SnCd2Si2O8 (C2/m), point defect Sn_{i}^{0}, simulation box of 26 atoms | HLE17 | calculated widest gap near the Fermi level: 2.566 eV | calculated gap between filled and empty levels: 2.566 eV
Zn4S2SeTe (P-4m2), point defect O_{S}, substitution level 1/8 | HSE06 | calculated widest gap near the Fermi level: 1.377 eV | calculated gap between filled and empty levels: 1.377 eV
2H-AlCuO2 (P63/mmc), point defect Ag_{Cu}, substitution level 1/8 | HSE06 | calculated widest gap near the Fermi level: 3.287 eV | calculated gap between filled and empty levels: 3.287 eV
TaKO3 (Cmmm), point defect V_{O}^{0} (site 2 of 3), simulation box of 40 atoms | M05-2X (remark: doubtful: the moment doesn't fit the electron count, so bands are partly filled on this k-mesh) | calculated widest gap near the Fermi level: 3.376 eV | calculated gap between filled and empty levels: 0.000 eV | net spin moment of the cell: 1 μB | largest spin moment on one atom: 0.124 μB; vs measured: undoped TaKO3 (Pm-3m): band gap = 3.4 eV